Task: estimate the GGA-PBEsol result for a slab cut parallel to the (110) plane of Mg4In3Ga2 (~8 Å thick, indexed on the ordered crystal's axes, outermost In replaced by Cd).
Answer: calculated energy band gap 0.00 eV

Q: What does r²SCAN give for neutral v(Mo) (3-fold site) in hexagonal TaMoC2 (P-6, no. 174) (36-atom supercell)?
A: The average displacement of first-nearest-neighbor atoms away from the defect site is 0.315 Å and the largest displacement of a host atom is 0.315 Å.

Q: What does GGA-PBEsol give for the rhombohedral Co3Ni2 (10-11) surface (R-3m, no. 166) (4.2 Å thick layer)?
A: The electron work function is 4.80 eV.

Task: estimate the HSE result for the rhombohedral AgIn12Bi6 (10-11) surface (R-3, no. 148) (16.2 Å thick layer).
Answer: electron work function 3.91 eV